DFT results

Q: What does SevenNet-0 (machine-learned potential) give for Al substituting for Sn in SnSi2C3 (P3m1) (1 in 4)?
A: The substitution energy is -1.82 eV.

Q: What does AM05 give for Se substituting for As in In2Al2P3As (Pm) (1 in 4) (remark: doubtful: it includes the strain energy of another functional's geometry)?
A: The substitution energy is 0.05 eV.

Q: What does LDA give for a germanium substitutional on aluminum (GeAl) (next to 9 Al and 5 Ru) in intermetallic Ru2Al3 (I4/mmm, tetragonal) (1 of 15 replaced) (remark: doubtful: it includes the strain energy of another functional's geometry)?
A: The substitution energy is 0.43 eV.

Q: What does r2SCAN give for a nitrogen substitutional on oxygen (NO) (3-fold site) in LaSc2RuO6 (lanthanum scandium ruthenium oxide) (R3, rhombohedral) (1 of 24 replaced) (remark: doubtful: it includes the strain energy of another functional's geometry)?
A: The substitution energy is 2.79 eV.

Task: estimate the PBEsol result for a scandium substitutional on titanium (ScTi) in Ti2CGe MAX phase (P6_3/mmc, hexagonal) (1 of 16 replaced) (remark: doubtful: it includes the strain energy of another functional's geometry).
Answer: substitution energy 0.42 eV

Task: estimate the r2SCAN result for a sulfur substitutional on phosphorus (SP) (site 2 of 3) in ordered AlP0.75Sb0.25 (P1, triclinic) (1 of 12 replaced).
Answer: substitution energy 0.33 eV

Task: estimate the PET-OMat-S (machine-learned potential) result for a phosphorus substitutional on chlorine (PCl) in zirconium trichloride (ZrCl3) (P6_3/mcm, hexagonal) (1 of 18 replaced) (remark: doubtful: it includes the strain energy of another functional's geometry).
Answer: substitution energy 2.40 eV

Q: What does PET-OMat-S (machine-learned potential) give for a cadmium substitutional on aluminum (CdAl) in delafossite copper aluminum oxide (R-3m, rhombohedral) (1 of 7 replaced)?
A: The substitution energy is 6.08 eV.

Q: What does PBE give for a bismuth substitutional on selenium (BiSe) in MoSeTe (P-6m2, hexagonal) (1 of 8 replaced) (remark: doubtful: it includes the strain energy of another functional's geometry)?
A: The substitution energy is 1.93 eV.

Task: estimate the MACE-MPA-0 (machine-learned potential) result for an aluminum substitutional on germanium (AlGe) (site 1 of 2) in ordered Ge1.5Si1.5N4 (C2, monoclinic) (1 of 6 replaced).
Answer: substitution energy -1.94 eV

Q: What does vdW-DF-cx give for an antimony substitutional on germanium (SbGe) in Ca3GeO (Imma, orthorhombic) (1 of 6 replaced) (remark: doubtful: it includes the strain energy of another functional's geometry)?
A: The substitution energy is -0.47 eV.

Q: What does LDA give for an aluminum substitutional on niobium (AlNb) in niobium carbide (NbC) (F-43m, cubic) (1 of 16 replaced) (remark: doubtful: it includes the strain energy of another functional's geometry)?
A: The substitution energy is 0.81 eV.

Q: What does PET-OMat-S (machine-learned potential) give for a chlorine substitutional on carbon (ClC) in Ca2Si3C (R32, rhombohedral) (1 of 4 replaced)?
A: The substitution energy is -1.88 eV.

Task: estimate the PBE result for a magnesium substitutional on lithium (MgLi) in NaLiNb2O6 (sodium lithium niobium oxide) (R3, rhombohedral) (1 of 4 replaced) (remark: doubtful).
Answer: substitution energy 0.03 eV

Task: estimate the MACE-MPA-0 (machine-learned potential) result for Ga substituting for Si (6-fold site) in SnSi3O8 (Immm) (1 in 12).
Answer: substitution energy 2.46 eV

Q: What does PET-OMAD-S (machine-learned potential) give for an yttrium substitutional on zirconium (YZr) in C15 ZrNi2 (1 of 8 replaced)?
A: The substitution energy is 0.16 eV.

Q: What does PBE give for a bromine substitutional on tellurium (BrTe) in a sheet of indium monotelluride (InTe) (1 of 18 replaced) (remark: doubtful)?
A: The substitution energy is 0.16 eV.

Task: estimate the LAK result for an antimony substitutional on magnesium (SbMg) in spinel MgRh2O4 (1 of 4 replaced) (remark: doubtful: it includes the strain energy of another functional's geometry).
Answer: substitution energy 5.82 eV

Task: estimate the PBE+D3(BJ) result for a silicon substitutional on indium (SiIn) (site 1 of 2) in rhombohedral indium monoselenide (1 of 14 replaced).
Answer: substitution energy 1.63 eV

Q: What does PBEsol give for a germanium substitutional on silicon (GeSi) in silica (SiO2) (P6_322, hexagonal) (1 of 12 replaced)?
A: The substitution energy is 3.76 eV.

Q: What does PBE give for O substituting for N in Hf3CN2 (P-3m1) (1 in 8) (remark: doubtful: it includes the strain energy of another functional's geometry)?
A: The substitution energy is -0.84 eV.

Q: What does rVV10 give for In substituting for Cd in CdAs2 (I4122) (1 in 8) (remark: doubtful: it includes the strain energy of another functional's geometry)?
A: The substitution energy is 0.09 eV.

Task: estimate the SevenNet-0 (machine-learned potential) result for a titanium substitutional on hafnium (TiHf) in ordered Hf0.5Zr0.5O2 (Cmmm, orthorhombic) (1 of 4 replaced).
Answer: substitution energy 1.79 eV

Task: estimate the PBE result for a gallium substitutional on silicon (GaSi) in trichromium silicide (Cr3Si) (Pm-3n, cubic) (1 of 8 replaced).
Answer: substitution energy 1.22 eV

Q: What does PBE give for Bi substituting for Nb in HfNbCN (R3m) (1 in 7) (remark: doubtful: it includes the strain energy of another functional's geometry)?
A: The substitution energy is 6.45 eV.

Task: estimate the r2SCAN result for a gold substitutional on rhodium (AuRh) in C16 Zr2Rh (1 of 8 replaced).
Answer: substitution energy 0.44 eV

Q: What does PBEsol give for Au substituting for Ru in TiNbRu2 (P4/mmm) (1 in 16)?
A: The substitution energy is 1.03 eV.

Task: estimate the PBEsol result for a cadmium substitutional on indium (CdIn) in indium(I) bromide (InBr) (Cmcm, orthorhombic) (1 of 12 replaced) (remark: doubtful).
Answer: substitution energy 0.70 eV

Q: What does LDA give for a tungsten substitutional on indium (WIn) (site 3 of 3) in ordered In1.5Ga0.5O3 (R3, rhombohedral) (1 of 12 replaced) (remark: doubtful: it includes the strain energy of another functional's geometry)?
A: The substitution energy is 1.71 eV.

Task: estimate the MACE-MPA-0 (machine-learned potential) result for a germanium substitutional on aluminum (GeAl) (site 2 of 4) in GaAl4PSb4 (R3m, rhombohedral) (1 of 16 replaced).
Answer: substitution energy 0.94 eV

Task: estimate the PBEsol result for a tantalum substitutional on zirconium (TaZr) (site 2 of 2) in Zr2GeSiO8 (I-4, tetragonal) (1 of 4 replaced) (remark: doubtful: it includes the strain energy of another functional's geometry).
Answer: substitution energy 3.43 eV

Q: What does PET-OMat-S (machine-learned potential) give for an iron substitutional on aluminum (FeAl) in ordered In0.75Al0.25P (R3m, rhombohedral) (1 of 4 replaced)?
A: The substitution energy is 2.08 eV.